First-principles data

compound  case  method  remark  result
bare bixbyite Sc2O3(111)  ligand transfer O* + SOCl2 → O-SOCl* + Cl*, which hands Cl to a top Sc atom (originally bonded to 5 O), 1.67 nm² cell  ωB97M-V//r²SCAN+rVV10  not checked against measurements; the ligand ends on another atom  activation energy from the adsorbed state 0.64 eV; TS energy relative to separated reactants -0.33 eV; Eb,rev 3.05 eV
β-Si₃N₄(0001) terminated with 6.0 NH₂ and 6.0 NH groups per nm²  reaction Al-N-H* + AlCl3 → Al-N-AlCl2* + HCl (next cycle's ligand exchange; following N-H* + AlMe3 → N-AlMe2* + CH4 and then N-AlMe2* + NH3 → N-AlMe(NH2)* + CH4 and then N-AlMe(NH2)* + NH3 → N-Al(NH2)2* + CH4; the grafted Al is bonded to one N and two NH2 of the surface), cell area 1.50 nm²  HSE06-D3(BJ)//r²SCAN+rVV10  r2SCAN+rVV10 missed its lab check on barriers  activation energy from the adsorbed state 0.91 eV; ETS relative to the separated reactants -1.99 eV; Ea,rev from an intermediate 0.19 eV; overall barrier height including desorption, max(Ej − Ei) over all states i and later states j 1.75 eV
α-cristobalite SiO2(101) with 4.9 single silanols per nm²  reaction La-O-H* + SiCl4 → La-O-SiCl3* + HCl (next cycle's ligand exchange; following O-H* + LaCp3 → O-La(C5H5)2* + CpH and then O-La(C5H5)2* + H2O → O-La(C5H5)(OH)* + CpH and then O-La(C5H5)(OH)* + H2O → O-La(OH)2* + CpH; the grafted La is bonded to two O and two OH of the surface), 1.63 nm² cell  HSE06-D3(BJ)//r²SCAN+rVV10  r2SCAN+rVV10 missed its lab check on barriers; a lower path may exist; the starting surface has a lower form  energy barrier from an intermediate 0.57 eV; ETS relative to the separated reactants -0.96 eV; Ea,rev from an intermediate 0.97 eV; overall barrier height including desorption, max(Ej − Ei) over all states i and later states j 0.82 eV
HfF4(100)  ligand transfer F* + Al(CH3)3 → CH3* + AlF(CH3)2, which hands CH3 to a top Hf atom (originally bonded to 6 F; already with 1 CH3 in place of as many F), 1.52 nm² cell  RPBE//r²SCAN+rVV10  r2SCAN+rVV10 missed its lab check on barriers; a higher saddle may lie on the way; a lower path may exist; the saddle may be that of another motion  activation energy from the adsorbed state 0.40 eV; TS energy relative to separated reactants 0.54 eV; backward barrier from the adsorbed product state 0.46 eV
Zn₂SiO₄ glass  reaction Si-O + NH3 → Si-NH2 + H-O of one molecule with one Si-O bond, at the bond giving the lowest saddle point located  PBE0-D3(BJ) on r²SCAN+rVV10 geometries  barely checked against measurements; a learned potential made the glass; probably about 0.2 eV too low, to judge by coupled cluster on molecules; the search is unsure in glasses with a metal; includes the molecule's move from another atom, where it may react more easily  activation energy relative to the molecule's lowest-energy state next to the bond 1.08 eV
hydroxylated monoclinic HfO2(-111), with 2.3 terminal OH and 2.3 bridging OH per nm²  reaction O-H* + O-Mg(OH)* → (O)2Mg* + H2O (condensation; following O-H* + MgCp2 → O-Mg(C5H5)* + CpH and then O-Mg(C5H5)* + H2O → O-Mg(OH)* + CpH; the grafted Mg is bonded to two O and one OH of the surface), 1.31 nm² cell  r²SCAN+rVV10  not checked against measurements  reaction barrier 1.46 eV; backward activation energy from the adsorbed product complex 0.03 eV; overall barrier height including desorption, max(Ej − Ei) over all states i and later states j 2.76 eV
(2×1) Ge(100) with one hydrogen atom chemisorbed on each atom of the surface dimers  etch step (*Ge)2(*GeH)Ge• + CH3F(g) → (*Ge)2(*GeH)GeF + CH3(g) (the dangling bond taking F from CH3F), cell area 1.28 nm²  rev-vdW-DF2//r²SCAN+rVV10  r2SCAN+rVV10 missed its lab check on barriers; semilocal DFT tends to lower or remove radicals' barriers  activation energy from the adsorbed state 0.91 eV; barrier height relative to the separated reactants 0.71 eV; backward barrier from the surface-bound products 0.67 eV; maximum energy increase from any state to any later state along the reaction path, counting desorption 0.91 eV
uncovered Rh(111) surface  reaction SiCl4 → SiCl3* + Cl* (dissociative adsorption), 0.99 nm² supercell  r²SCAN+rVV10  this method missed its lab check on barriers; r2SCAN+rVV10's magnetism here may be an artefact  activation energy from the adsorbed state 0.29 eV; transition state energy with respect to the isolated reactants -0.49 eV; energy barrier of the reverse step 2.15 eV; energetic span δE, max(Ej − Ei) with state j after state i 0.29 eV
Si(001)-(2×1):H with one P atom immediately below the reaction site, which is itself not part of the H coverage  reaction SiH2Cl2(g) → SiH2Cl* + Cl* (dissociative adsorption) at the two atoms of one dimer (bare Si and bare Si), 2.36 nm² supercell  HSE06-D3(BJ)//r²SCAN+rVV10  r2SCAN+rVV10 missed its lab check on barriers; a lower path may exist; its electronic state is in doubt  activation energy from the adsorbed state 0.25 eV; energetic span δE, max(Ej − Ei) with state j after state i 0.25 eV
F-saturated diamond(100)-(2×1) dimer rows, one F per dimer atom  etch step (*C)2(*CF)CF + F(g) → (*C)2CF2 + *CF• (F• breaking the C-C dimer bond), 1.01 nm² supercell  HSE06-D3(BJ)//r²SCAN+rVV10 with a ωB97M-V cluster correction  r2SCAN+rVV10 missed its lab check on barriers; semilocal DFT tends to lower or remove radicals' barriers  activation energy from the adsorbed state 2.87 eV; TS energy relative to separated reactants 2.86 eV; Eb,rev 1.31 eV
ScF₃ (100) facet at its site of sixfold coordination  ligand transfer F* + TiCl4 → Cl* + TiFCl3, which hands Cl to a top Sc atom (originally bonded to 6 F), 1.62 nm² supercell  r²SCAN+rVV10  this method missed its lab check on barriers; a higher saddle may lie on the way; a lower path may exist  activation energy from the adsorbed state 0.79 eV; TS energy relative to separated reactants -0.94 eV; backward barrier from the adsorbed product state 0.01 eV
bare GaSb(110)  etch step *SbH + HCl(g) → Cl (on 1 Ga) + *SbH-H (HCl splitting its H-Cl bond; once the site has reacted with 1 HCl), 1.58 nm² cell  rev-vdW-DF2//r²SCAN+rVV10  not checked against measurements  activation energy from the adsorbed state 0.69 eV; barrier height relative to the separated reactants 0.12 eV; Ea (reverse) 0.54 eV
clean Si(001)-2×1  reaction Si4H10(g) → Si2H5* + Si2H5* (dissociative adsorption; the two halves go to the two atoms of one dimer) at whichever two nearby dimer atoms give the lowest path (bare Si and bare Si), 2.36 nm² cell  rev-vdW-DF2//r²SCAN+rVV10  r2SCAN+rVV10 missed its lab check on barriers  activation energy from the adsorbed state 0.42 eV; transition state energy with respect to the isolated reactants -0.51 eV; energy barrier of the reverse step 2.19 eV; energetic span δE, max(Ej − Ei) with state j after state i 0.42 eV
bare (101̄0)-oriented wurtzite ZnO substrate  reaction Ta(NMe2)5 → Ta(NMe2)4* + NMe2* (dissociative adsorption), 1.34 nm² supercell  rev-vdW-DF2//r²SCAN+rVV10  r2SCAN+rVV10 missed its lab check on barriers; a lower path may exist; crowded by its periodic images  activation energy from the adsorbed state 0.46 eV; transition state energy with respect to the isolated reactants -1.36 eV; energy barrier of the reverse step 1.02 eV; energetic span δE, max(Ej − Ei) with state j after state i 0.46 eV
uncovered Pd(111) surface  reaction MoCl5 → MoCl4* + Cl* (dissociative adsorption), 1.05 nm² supercell  RPBE//r²SCAN+rVV10  r2SCAN+rVV10 missed its lab check on barriers; its electronic state is in doubt  activation energy from the adsorbed state 0.12 eV; transition state energy with respect to the isolated reactants -0.82 eV; energy barrier of the reverse step 0.19 eV
NH₂/OH/NH-terminated a-Si₂N₂O (1.7, 3.4 and 3.4 groups/nm², respectively)  etch step (*N)(*O)2Si(NH2) + HCl(g) → (*O)2SiCl(NH2) + *NH (HCl breaking the Si-N back bond), central Si with r(Si–O) = 1.63, 1.64 Å and r(Si–N) = 1.71, 1.72 Å before reaction, scissile bond 1.72 Å, A_cell = 1.18 nm²  HSE06-D3(BJ)//r²SCAN+rVV10  r2SCAN+rVV10 missed its lab check on barriers; a proton is already shared or passed in the adsorbed state; its edge-sharing tetrahedra may be unusually reactive; one patch of a glass that a learned potential made; one site of one small amorphous model; the surface is metastable, as it has a lower form  activation energy from the adsorbed state 1.48 eV